Calculated properties

r2SCAN+rVV10 gives the reaction Si-O + HF → Si-F + H-O of one molecule with one Si-O bond in organosilicate glass (SiCOH) with CH3/Si = 2/3 (Si27C18O45H54 model) (one site picked for a low-lying TS, d(Si–O) = 1.63 Å, ∠Si–O–Si = 134°, attacked Si bound to 3 O + 1 C, leaving O to 2 Si) (remark: this method missed its lab check on reaction energies; the glass is a bond-switching model) a ΔrE relative to the infinitely separated molecule and glass, negative if exoergic of -0.40 eV.
harmonic transition-state theory on optB88-vdW//rev-vdW-DF2 predicts that the loss of one N atom from adsorbed HCN to the Al/Sc-terminated Al3Sc(111) surface, leaving CH* and N* (remark: the same calculation in rev-vdW-DF2 missed its lab check on barriers) has a 200 °C forward rate constant, log10(k/s⁻¹) of 8.0, a 300 °C forward rate constant, log10(k/s⁻¹) of 9.0, a 400 °C forward rate constant, log10(k/s⁻¹) of 9.6, a log₁₀(k_−1/s⁻¹), reverse step, per site with θ = 1 for each reacting adsorbate, T = 300 °C of 3.0 and a log₁₀ of the surface reaction probability per collision from the gas phase at 300 °C of 0.0.
r2SCAN + Boltzmann transport with a constant relaxation time gives Ba3Rh4Ge16 [I4/mmm, tetragonal] (at the r2SCAN equilibrium geometry) (remark: this method missed its lab check on Hall coefficients for a constant mean free path) a low-field Hall coefficient R0 for H ∥ a at T = 295 K of 1.72 ×10⁻¹⁰ m³/C, a low-field ordinary Hall coefficient RH at 295 K for B ∥ c of 3.70 ×10⁻¹⁰ m³/C and an ordinary Hall effect (OHE) coefficient averaged over orientations at 295 K (weak field, negative for electrons) of 2.38 ×10⁻¹⁰ m³/C.
PW6B95-D3(BJ)//ωB97X-D3(BJ) predicts that the gas-phase abstraction Cu(acac)2 + CH3 → Cu(CH3C(O)CHC(CH2)O)(acac) + CH4 (acac: acetylacetonate) (remark: the same calculation in ωB97M-V missed its lab check on transition metals' reaction enthalpies) has a 298 K reaction enthalpy of -51.1 kJ mol⁻¹.
harmonic transition-state theory on rev-vdW-DF2 gives SiCl3F(ads) → SiCl2F(ads) + Cl(ads) on Ni-terminated δ-Ni2Si(100) (axes b < a < c) (remark: this method missed its lab check on barriers) a 200 °C forward rate constant, log10(k/s⁻¹) of 8.9, a 300 °C forward rate constant, log10(k/s⁻¹) of 9.5, a 400 °C forward rate constant, log10(k/s⁻¹) of 10.0, a log₁₀(k_−1/s⁻¹), reverse step, per site with θ = 1 for each reacting adsorbate, T = 300 °C of -0.1 and a log₁₀ of the surface reaction probability per collision from the gas phase at 300 °C of -0.2.
DFT-r2SCAN predicts that CdTe [F-43m, cubic] (under (111)[11-2] shear, all other stress components relaxed) has an ε⊥ (normal to the slip plane) at shear strain γ = 56% of -5.1 %.
r2SCAN+rVV10 gives an otherwise bare Y2O3(111) slab in the bixbyite structure carrying 4.6 adsorbed HCl per nm² (periodic surface cell, 1.94 nm² in area) (remark: a rebuilt layer, which a real surface needn't reach) a valence band edge of the top half of the slab, referenced to the vacuum level of -6.93 eV and an E_LUMO − E_vac for the upper half of the slab of -2.31 eV.
DFT-r2SCAN gives an O atom (bonded to 3 In and 1 Zn; to 3 In and 2 Zn without the defect; 2.68 Å from the defect) at an O vacancy holding two H (charge 0; as two H on metals; the missing O was bonded to 3 In and 1 Zn; nearest metals In at 2.1 Å, Zn at 2.1 Å, In at 2.2 Å, In at 2.6 Å and Zn at 2.9 Å) in amorphous In-Zn mixed oxide with a molar In-to-Zn ratio of 1:3 (remark: such values missed their lab check; a learned potential made the glass) a nuclear quadrupole coupling constant C_Q of ¹⁷O of 5.15 MHz and an asymmetry ηQ of the quadrupole coupling tensor of 0.47.
r2SCAN+rVV10 predicts that one H2 molecule in amorphous TiO2 network (energetically preferred site in one glass model, centered 2.45 Å from the nearest atom of the unperturbed network, closest approach H–O at 2.14 Å, guest at rest) (remark: a learned potential made the glass) has a highest harmonic vibrational wavenumber of the guest in the rigid glass of 4340 1/cm, a rigid-host harmonic frequency ω of guest mode 2 (in descending order of frequency) of 560 1/cm, a 3rd highest harmonic frequency from the guest-only partial Hessian of 510 1/cm, a 4th highest harmonic frequency of the guest (host atoms fixed) of 450 1/cm, a 5th highest harmonic frequency of the guest (host atoms fixed) of 390 1/cm and a 6th highest harmonic frequency of the guest (host atoms fixed) of 300 1/cm.
RPBE gives diffusion of Al-site Ru via Al vacancies in Al [Fm-3m, cubic] (path: the lowest for long-range travel) an activation barrier for hopping of 1.71 eV.
r2SCAN on HSE06 geometries predicts that a complex of F at the C position and the C vacancy in 4H-SiC (4H polytype, charge 0, spin 1/2, on the quasi-cubic site of C and the quasi-cubic site of C, about C1 symmetry, nucleus: Si with 4 C at 1.88 to 1.92 Å, 3.11 Å from the atom with the most spin) has a Voronoi atomic spin population ρ of 0.014 electrons.
rev-vdW-DF2//r2SCAN+rVV10 predicts that the reaction Ru(EtCp)(dmpd) → Ru(EtCp)* + dmpd* (Ru(EtCp)(dmpd) = (2,4-dimethylpentadienyl)(ethylcyclopentadienyl)ruthenium) at a full inhibitor layer of acetic acid (bound by AcOH → C2H3O2* + ½ H2; 5.6 per nm²), less one molecule per cell, on bare TiN(100) surface (1.78 nm² of surface per supercell) (remark: not checked against measurements; a product has no bond to the surface, and might desorb) has a reaction energy from the separated reactants to the adsorbed products of 0.71 eV.
DFT-r2SCAN gives a complex of a substitutional C dopant and a H interstitial defect in Ge-I (total spin moment of 1 μB in the 0 charge state and 0 μB in the -1 charge state, with a metastable structure in the 0 charge state) (remark: it has rearranged away from the named sites; one charge would lose its carrier to a band; the carrier changes its orbital on the way; depends on the cell's size; from an extrapolated curve; such barriers missed their lab check, and real ones can be far lower) a classical electron capture barrier at charge 0 from the configuration coordinate diagram of 0.04 eV, a Marcus-theory energy barrier to electron capture, initial charge 0 of 0.09 eV, a classical barrier to hole trapping by the defect in charge state -1, from configuration-coordinate curves of 0.06 eV and a hole capture barrier from Marcus theory (initial charge state -1) of 0.07 eV.
transition-state theory on rev-vdW-DF2//r2SCAN+rVV10 predicts that the reaction MoCl5 → MoCl4* + Cl* at a full inhibitor layer of 3-hexyne (bound by hexyne + H* → C6H11*; 2.7 per nm²) on amorphous MoO3 with 4.1 × 10¹⁴ OH/cm² (model of Mo native oxide) (supercell area 1.46 nm², p_gas = 10 Pa) (remark: not checked against measurements; an unconfirmed saddle; may be too low, as electrons probably enter the slab's coarsely sampled conduction band; one patch of a glass that a learned potential made; with estimated vibrations) has a log10 of the one-way (forward) rate per site in s⁻¹ at 400 °C, with no reverse reaction of 3.5.
transition-state theory on rev-vdW-DF2//r2SCAN+rVV10 predicts that the reaction Si2H6(g) → Si2H5* + H* (dissociative adsorption; Si2H5 goes to the Ge atom and H to the Si atom) at the two atoms of one dimer (bare Si and bare Ge) on otherwise H-terminated Si(001)-(2×1) (slab model with a 2.36 nm² lateral cell) (remark: r2SCAN+rVV10 missed its lab check on barriers) has a log10 k (s⁻¹) for barrier crossing from the adsorbed state, 800 °C of 11.0 and a log10 k (s⁻¹) for barrier crossing from the adsorbed state, 1000 °C of 11.2.
PBE0-D3(BJ)//ωB97X-D3(BJ) gives electron-impact dissociative attachment of RuOCl4 gas forming RuOCl3 and Cl⁻ (remark: not checked against measurements) a thermochemical threshold at 0 K of -2.01 eV.
r2SCAN+rVV10 gives HfCl4 adsorbed on β-Si3N4(0001) carrying 6.0 F atoms and 6.0 NH groups per square nanometre (adsorbed as the whole molecule, 0.67 per square nanometre) a net Bader charge of the adsorbate of 0.02 e and a vacuum-level change caused by the adsorbate of 0.45 eV.
r2SCAN on r2SCAN+rVV10 geometries predicts that an O atom (in C13H17HfO4; bonded to 2 O) of the adsorbed product of the step O-Hf(MeCp)2(OMe)* + O3 → O-Hf(MeCp)(OMe)(MeCpO3)* (earlier: Hf(MeCp)2Me(OMe) binds at O-H and loses Me as CH4) on (101) surface of α-cristobalite SiO2 with a single-silanol density of 4.9 nm⁻² (adsorption density 0.61 nm⁻²) (remark: the product may have lower forms; less sure, as electrons probably drifted into a level that the hole pulls down) has a final-state Bader charge of O, including the core-hole charge of 0.01 e and a Bader electrons gained by the adsorbate upon core-hole creation (overestimates the charge transfer) of 0.08.
DFT (LDA) gives wurtzite GaN with Zn on 16.7% of the cation sites and Ti on 16.7% of the cation sites ((0001) film at -2% biaxial strain, one quasi-random Ga32Zn8Ti8N48 cell) (remark: not checked against measurements) an a of 3.117 Å and a unit-cell dimension along the c axis of 5.215 Å.
r2SCAN+rVV10 predicts that a C atom (bonded to H and 2 C, and to Si of the surface) of intact adsorbed MgCp2 on uncovered (111) face of CoSi2 with a terminal silicon–cobalt–silicon trilayer (adsorption density 0.91 nm⁻²) (remark: partly dissociated, with a bond stretched by over 18%) has a bond length d(C-H) of 1.09 Å, a bonded C–C distance of 1.45 Å, a C–Si bond length to the surface of 2.15 Å and a height h above the top non-H atom of the adsorbate-free slab of 2.1 Å.
r2SCAN+rVV10 gives the reaction PC4H11O3* + PC4H10O3* → P2C8H19O5* + H2O* at a full inhibitor layer of butylphosphonic acid (bound by BuPO3H2 → PC4H10O3* + ½ H2; 5.7 per nm²) on bare Ru(0001) (1.57 nm² cell) (remark: other bonds change too) a q_Bader of the reacting Ru atom at the transition state of 0.20 e, a q_Bader of the reacting P atom at the transition state of 3.39 e and a q_Bader of the reacting O atom at the transition state of -1.26 e.
LAK on r2SCAN geometries gives an O atom (neighbours Ga at 1.81 Å (which has 4 O), Zn at 1.98 Å (5 O), In at 2.09 Å (5 O); 2.96 Å from the defect) at an O vacancy (charge +2; the missing O was bonded to 3 In and 1 Ga; nearest metals Ga at 2.1 Å, In at 2.3 Å, In at 2.4 Å, In at 2.8 Å and Zn at 2.9 Å) in amorphous In-Ga-Zn-O (In:Ga:Zn = 3:2:1) (remark: such values missed their lab check; a learned potential made the glass; includes a lasting rearrangement of the glass; the sign means little, as η is near 1) a nuclear quadrupole coupling constant C_Q of ¹⁷O of -4.44 MHz and an asymmetry ηQ of the quadrupole coupling tensor of 0.92.
r2SCAN ΔSCF on r2SCAN+rVV10 geometries gives a surface Hf atom (bonded to 3 O and 4 F, and to Cl of the adsorbate; 1.8 Å below the adsorbate-free surface's top heavy atom) beside intact adsorbed HfCl4 on fluorinated (-111) surface of monoclinic HfO2 with 18.3 F atoms per nm² (adsorption density 0.76 nm⁻²) (remark: its lab check passed, but had no case like this; the surface is metastable, as it has a lower form; partly dissociated, with a bond stretched by over 18%; a bond of the surface opens; less sure for a transition metal in a compound) a Hf 4f7/2 XPS shift due to initial-state effects, measured from the substrate's own peak of 0.85 eV.
DFT-PBEsol predicts that migration of the Mg interstitial in diamond cubic Si [Fd-3m, cubic] (path: the lowest for long-range travel, charge +2) (remark: the same calculation in r2SCAN missed its lab check) has a lowest eigenvalue of the saddle-point elastic dipole tensor relative to the orientation-averaged ground state (positive for lattice expansion) of -2.1 eV, a middle principal value of the elastic dipole difference between the transition state and the orientational average of the ground state, positive for expansion of 4.8 eV and a largest principal value of the saddle-point elastic dipole tensor relative to the orientationally averaged ground-state dipole tensor (positive for lattice expansion) of 4.8 eV.